HSE12 run on Y5Si3 (space group P63/mcm) finished: density of states within about 0.4 eV of the Fermi level = 0.382 states/eV per atom
r²SCAN+D3(BJ) run on La2TiZnAs2O2 (space group P-4m2) finished: density of states within about 0.4 eV of the Fermi level = 0.487 states/eV per atom
HSE06 run on La2Au3AgAl4 (space group P-4m2), Va_Al (q = 0) (site 1 of 3), 30-atom host supercell finished: density of states within about 0.4 eV of the Fermi level = 0.472 states/eV per atom
AM05 run on PtMn (space group P4/mmm) (remark: doubtful: the run may have ended in a false, metastable or unconverged electronic or spin state) finished: density of states within about 0.4 eV of the Fermi level = 0.659 states/eV per atom
PBEsol run on Ta4Re3Ir (space group Pmmm) finished: density of states within about 0.4 eV of the Fermi level = 0.620 states/eV per atom, shear modulus (Hill average) = 126.1 GPa, Young's modulus (Hill average) = 331.7 GPa, highest zone-centre vibration of the computed cell = 209.0 cm⁻¹, Poisson's ratio (Hill average) = 0.315, longitudinal speed of sound in a polycrystal = 4.929 km/s
r²SCAN+rVV10 run on Co3NiCu4 (space group Amm2), Va_Co (q = 0) (next to 4 Co, 6 Cu and 2 Ni), 32-atom host supercell finished: density of states within about 0.4 eV of the Fermi level = 0.693 states/eV per atom, spin polarisation near the Fermi level = -59.96 %, net spin moment of the cell = 23.24 μB, largest spin moment on one atom = 2.009 μB
HSEsol run on Ca2Pt3ZnSi4 (space group P-4m2), Va_Si (q = 0) (site 3 of 3), 40-atom host supercell finished: density of states within about 0.4 eV of the Fermi level = 0.303 states/eV per atom
r2SCAN run on Mo (space group Im-3m) finished: density of states within about 0.4 eV of the Fermi level = 0.582 states/eV per atom
r2SCAN run on V2GaC (space group P6_3/mmc), Br_C, site fraction 1/8 finished: density of states within about 0.4 eV of the Fermi level = 0.631 states/eV per atom
HSE06 run on CaAg6Al6 (space group C2/m), Cd_Ag (site 3 of 3), site fraction 1/12 finished: density of states within about 0.4 eV of the Fermi level = 0.248 states/eV per atom
HSE06 run on IrIn2 (space group Fm-3m) finished: density of states within about 0.4 eV of the Fermi level = 0.379 states/eV per atom
BEEF-vdW run on CaW2B6 (space group Immm), C_B (8-fold site), site fraction 1/18 finished: density of states within about 0.4 eV of the Fermi level = 0.240 states/eV per atom
SOGGA run on Ni6CuAgSnPb11 (space group Pm) finished: density of states within about 0.4 eV of the Fermi level = 0.522 states/eV per atom
r²SCAN+SOC run on Sr2Pt4Si3 (space group C2), Va_Pt (q = 0) (4-fold site), 36-atom host supercell (remark: doubtful: the cells may differ in a second way, such as a distortion that only some of them made, so their differences needn't come from the stated change) finished: density of states within about 0.4 eV of the Fermi level = 0.442 states/eV per atom
PBEsol run on Sr2CaPd3Sb4 (space group P-4m2) finished: density of states within about 0.4 eV of the Fermi level = 0.420 states/eV per atom
PBEsol run on alpha-iron disilicide, Pt_Si, 6.25% Pt substitution finished: density of states within about 0.4 eV of the Fermi level = 0.386 states/eV per atom
r²SCAN+rVV10 run on Pt2Te3 (space group C2/m), Li_Pt (next to 3 Pt and 3 Te), site fraction 1/12 finished: density of states within about 0.4 eV of the Fermi level = 0.342 states/eV per atom
PBEsol run on Heusler Co2FeSi, Mn_Co, site fraction 1/16 finished: density of states within about 0.4 eV of the Fermi level = 0.961 states/eV per atom, spin polarisation near the Fermi level = -56.28 %, net spin moment of the cell = 42.35 μB, largest spin moment on one atom = 2.756 μB
r²SCAN+SOC run on CaIrSn3 (space group I4mm), Sn_i (q = 0), 25-atom host supercell finished: density of states within about 0.4 eV of the Fermi level = 0.344 states/eV per atom
HSE06 run on Nb5MoC3N3 (space group P3m1), Va_N (q = 0) (site 3 of 3), 48-atom host supercell finished: density of states within about 0.4 eV of the Fermi level = 0.296 states/eV per atom
r²SCAN-L run on Sr2Au3Al6 (space group P31m) finished: density of states within about 0.4 eV of the Fermi level = 0.415 states/eV per atom
HSE12s run on Y3Sb2Se (space group P-3m1), I_Se, site fraction 1/4 finished: density of states within about 0.4 eV of the Fermi level = 0.314 states/eV per atom
WC run on La4Pt3Au (space group Pmm2), Au_i (q = 0), 32-atom host supercell finished: density of states within about 0.4 eV of the Fermi level = 0.715 states/eV per atom
HSE06 run on V9S8 (space group P1), Va_V (q = 0) (site 5 of 9), 34-atom host supercell (remark: doubtful: the average over energy may be far from the value at the Fermi level itself, and can even change the other way) finished: density of states within about 0.4 eV of the Fermi level = 0.399 states/eV per atom